Task: estimate the CCSD(T)//ωB97X-D3(BJ) result for the gas-phase dipolar dissociation e⁻ + SnCl → Sn⁺ + Cl⁻ + e⁻ (remark: not checked against measurements).
Answer: minimum energy thermochemically required for the reaction at 0 K 7.41 eV

Task: estimate the ωB97X-D3(BJ) result for gaseous ReI⁺ (sextet, cation of: rhenium monoiodide).
Answer: q_Hirshfeld(Re) 0.81 e, q_Hirshfeld(I) 0.20 e, Hirshfeld spin density on Re 4.68 and Hirshfeld spin density on I 0.32

Q: What does ωB97M-V/SMD//B3LYP-D4 give for the fourth transition state in the aqueous cleavage of the Si-O bond of Si(NH2)2(OH)-OSiH3 (a cluster model of silicon oxynitride) by HF with H3O⁺ (3 further explicit waters, etchant at 1 mol/L, its parts already together, associative path; at this point: 2 H transfers)?
A: The Si-O Wiberg bond order (bond to the leaving group) is 0.55, the IAO atomic charge at the Si centre is 1.83 e and the net atomic charge of the leaving O from IAO population analysis is -1.00 e.

Q: What does r²SCAN give for cation-codoped polar orthorhombic HfO₂ containing Y (3.12% of cation sites) and Nb (3.12% of cation sites) (no applied stress, Hf₃₀YNbO₆₄ quasirandom supercell (one configuration), homogeneous reversal via polar-spacer layer interchange) (remark: not checked against measurements; another path to the same state is lower)?
A: The polarization switching barrier is 59.3 meV per formula unit.

Task: estimate the r²SCAN result for a Zn atom (neighbours O at 1.85, 1.91 and 2.10 Å; nearest metal Zn at 2.73 Å; 1.89 Å from the defect) at an O vacancy (charge +1; the missing O was bonded to 1 In and 3 Zn; nearest metals Zn at 1.6 Å, Zn at 1.9 Å, In at 2.5 Å, Zn at 3.2 Å and Zn at 3.5 Å) in amorphous In-Ga-Zn oxide (In:Ga:Zn = 2:1:2) (remark: a learned potential made the glass; this form is never the stable one in HSE06).
Answer: integrated s spin density within the atom's PAW sphere 0.034 electrons, n_p↑ − n_p↓ within the atomic PAW sphere 0.040 electrons and n_d↑ − n_d↓ in the atom's PAW sphere 0.015 electrons

Task: estimate the r²SCAN result for heavily antimony-doped SnO₂ (P42/mnm) with 3.12% tin-site substitution (8.6×10²⁰ cm⁻³) (periodically repeated neutral dopants, lattice constants fixed at the undoped r2SCAN values, no SOC) (remark: the same calculation in HSE06 missed its lab check).
Answer: calculated ΔE_g (undoped host, same electron density, jellium background) -0.005 eV, optical gap widening in a charged cell of the undoped host with as many extra electrons and a uniform positive background 1.276 eV, optical effective mass for the same electron doping modelled by a uniform neutralising background instead of dopants 0.376 m_e and Drude plasma frequency of the pristine host with the same electron concentration and a uniform compensating background 1.78 eV

Q: What does r2SCAN+rVV10//rev-vdW-DF2 give for the reaction Ta(NH)I5* + H* → Ta(NH)I4* + HI* on N-terminated ε-TaN(10-11) (remark: this method puts whole depositions too far uphill; may include the slab's own magnetism; a pose with a barely broken bond is lower)?
A: The surface reaction energy ΔE, each adsorbate in its own cell is -1.35 eV.

Task: estimate the r2SCAN-D4//ωB97X-D3(BJ) result for the gas-phase dissociative electron attachment e⁻ + Hf(NH2)2(NMe2)2 → Hf(NH2)(NMe2)2⁻ + NH2 (remark: not checked against measurements).
Answer: minimum energy thermochemically required for the reaction at 0 K 4.30 eV

Task: estimate the RPBE ΔSCF on r2SCAN+rVV10 geometries result for an O atom (in C5MoO5; bonded to C; one of 3 alike) of the adsorbed product of the step Mo(CO)6 → Mo(CO)5* + CO* on pristine W(110) (coverage = 0.88/nm2) (remark: not checked against measurements; the product may have lower forms; a charge-transfer final state, so the main line may lie higher).
Answer: O 1s XPS chemical shift (work function of the adsorbate-free surface added) from O bound to C in gas-phase molybdenum hexacarbonyl -2.52 eV

Q: What does B2GP-PLYP-D3(BJ)//ωB97X-D3(BJ) give for the gas-phase dissociative ionization e⁻ + MgEt(OH) → Mg(OH) + C2H5⁺ + 2 e⁻ (remark: not checked against measurements)?
A: The minimum energy thermochemically required for the reaction at 0 K is 10.43 eV.

Task: estimate the DD-r2SCAN result for arsenic substituting for oxygen (As_O) in α-quartz SiO₂ [P3₂21, #154] (overall spin moment 1 μB when the defect charge is +2, 0 μB when it is +1, metastable arrangement when it is +2) (remark: the spin is unsure; a lower electronic state was found; a lower state was found).
Answer: mass-weighted lattice relaxation ΔQ between the +2 and +1 charge states 9.66 amu^½ Å and max. atomic displacement, +2/+1 0.70 Å

Q: What does RPBE//r2SCAN+rVV10 give for the reaction Cl(g) → Cl(surface) on rearranged form of bare C54-TiSi2(001), after adsorbing 11.5 Cl per nm² (1.57 nm² cell) (remark: not checked against measurements; a rebuilt layer, which a real surface needn't reach)?
A: The coverage-averaged reaction energy, 0 → this coverage is -3.01 eV.

Task: estimate the LDA result for AlN, layered hexagonal, buckling suppressed by constraint, cation-site dopants Mg (16.7%) and Ta (8.33%) (fully relaxed, single Al₃₆Mg₈Ta₄N₄₈ SQS) (remark: not checked against measurements).
Answer: energy referenced to the wurtzite polymorph 84.2 meV per formula unit

Q: What does PBEsol (partly with r2SCAN force constants) + T-matrix and Boltzmann transport give for chlorine substituting for arsenic (Cl_As) in cubic AlAs (defect charge +2, concentration 1e20 cm⁻³, carrier-phonon scattering not included) (remark: the same calculation in r2SCAN missed its lab check on dopants that give free carriers; the defect's scattering is probably a little low; rough, as an atom is too loosely held to be harmonic)?
A: The loss of lattice thermal conductivity (LTC) at room temperature is 75 % and the defect-induced thermal resistivity at room temperature is 43 m K/kW.

Task: estimate the PBEsol ΔSCF on r2SCAN+rVV10 geometries result for a surface Ge atom (bonded to 2 H and 2 Si; 0.1 Å above the adsorbate-free surface's top heavy atom) beside reacted F2 (split into 2 × F (on Si)) on Si₀.₅Ge₀.₅(100)-(2×1) with the dangling bond of every dimer atom saturated by one H (coverage = 0.82/nm2) (remark: one random arrangement of the alloy; a 3p hole stands in for the 3d one; other products may be lower).
Answer: Ge 3d5/2 core-electron binding energy (CEBE) from the adsorbate-free substrate's vacuum level on a scale anchored to one measured line 34.02 eV and Ge 3d5/2 chemical shift referenced to the substrate's own Ge 3d5/2 line 0.33 eV

Q: What does HSE06 (relaxed in HSE06) + transition-state theory with r2SCAN prefactors give for interstitial H in amorphous In-Ga-Zn oxide (In:Ga:Zn = 1:4:1) (174-atom sample no. 5) (remark: a learned potential made the glass; the activation energy is too high, to judge by measurements)?
A: The defect diffusivity at 100 °C in charge state +1, as log10(D in cm²/s) is -21.7, the defect diffusivity at 200 °C in charge state +1, as log10(D in cm²/s) is -17.2, the defect diffusivity at 300 °C in charge state +1, as log10(D in cm²/s) is -14.3 and the defect diffusivity at 400 °C in charge state +1, as log10(D in cm²/s) is -12.3.

Task: estimate the r2SCAN+rVV10 result for a surface Si atom (bonded to 3 Co and 3 Si, and to F of the adsorbate; 0.1 Å below the adsorbate-free surface's top heavy atom; one of 2 alike) beside reacted NF3 (split into N (on Co and Si) and 3 × F (on Si)) on pristine CoSi₂(111) terminated by a complete Si–Co–Si triple layer (coverage = 0.91/nm2) (remark: other products may be lower).
Answer: shortest Si–Co bond length 2.25 Å, Si-Co bond length (max) 2.45 Å, shortest Si–Si bond 2.54 Å, Si-Si bond length (max) 2.55 Å and interatomic distance of the Si-F bond (substrate to adsorbate) 1.60 Å

Q: What does LAK on r2SCAN geometries give for an O atom (bonded to 4 In; 3.23 Å from the defect) at an O vacancy (charge +2; the missing O was bonded to 4 In; nearest metals In at 2.3 Å, In at 2.5 Å, In at 2.5 Å, In at 2.6 Å and In at 3.1 Å) in amorphous In₂O₃ (remark: such values missed their lab check; a learned potential made the glass)?
A: The nuclear quadrupole coupling constant C_Q of ¹⁷O is 2.18 MHz.

Q: What does PBE0-D3(BJ)//ωB97X-D3(BJ) give for the product complex of the gas-phase reaction Si(CH3)3(NHSi(CH3)3) + Si(NH2)(OSiH3)3 → Si(CH3)3(NHSi(OSiH3)3) + Si(CH3)3(NH2) (singlet; second reactant: a molecular model of an amino group on oxide; surface modeled: silicon oxynitride) (remark: not checked against measurements)?
A: The relative enthalpy at 298 K (vs. separated reactants) is -44.8 kJ mol⁻¹.

Task: estimate the optB88-vdW//r2SCAN+rVV10 result for the reaction OH* + BuSH → SBu* + H2O (BuSH = butanethiol) on wurtzite CoO(0001) with 5.7 bridging OH per nm² (a model of cobalt's native oxide) (1.40 nm² cell) (remark: r2SCAN+rVV10 missed its lab check on barriers; includes a rearrangement of the surface; this method nearly closes the oxide's gap).
Answer: transition-state energy relative to the adsorbed state 0.14 eV

Q: What does r2SCAN+rVV10 give for the reaction F(g) → F(surface) on F adsorbed at 7.9 nm⁻² on Ru(0001) bearing a 0.25 ML (2×2) adlayer of hcp-site O (1.01 nm² slab cell) (remark: this method missed its lab check)?
A: The coverage-averaged reaction energy, 0 → this coverage is -4.01 eV.

Task: estimate the r2SCAN+rVV10 + SOC result for Mo-site Zn in free-standing 2H-MoSe₂ single layer (remark: such values missed their lab check).
Answer: (-1/-2) double acceptor level above the valence band 1.76 eV, (-1/-2) double acceptor level below the conduction band -0.30 eV and absolute (-1/-2) transition level (vacuum level = 0) -3.72 eV

Q: What does rev-vdW-DF2 give for the reaction cyclo[CCHCHCHCHCH]* → CHCHCHCHCHC* on Si-terminated tetragonal MoSi2(112) (remark: this method missed its lab check; the surface itself rearranges; a much lower path may exist)?
A: The forward barrier E_a,fwd, referenced to the adsorbed reactant is 2.30 eV.

Task: estimate the r2SCAN-D4//ωB97X-D3(BJ) result for the gas-phase dissociative ionization e⁻ + GaBr3(PMe3) → GaBr3 + PMe3⁺ + 2 e⁻ (remark: not checked against measurements).
Answer: minimum energy thermochemically required for the reaction at 0 K 9.10 eV